Calculated properties

harmonic phonons in HSE06 (as a correction to r²SCAN's, with PBEsol+U's Born charges) gives monoclinic V₂P₂O₇ (C2/c, no. 15) (element: V) a HSE06-calculated single-axis √⟨u²⟩ of V at T = 0 K of 0.0412 angstrom and a HSE06-calculated single-axis √⟨u²⟩ of V at T = 298 K of 0.07 angstrom.